Computed values

We ran r2SCAN on the point defect V_{Ru}^{0} in ScZrRuAg (P4mm) (supercell size: 32 atoms) and found that its DOS within ~0.4 eV of E_F is 0.757 states/eV per atom. When Rb2MgCl2I2 (I4/mmm) is calculated with r2SCAN+rVV10, the reciprocal of the direction-averaged inverse hole effective mass is 1.062 m0.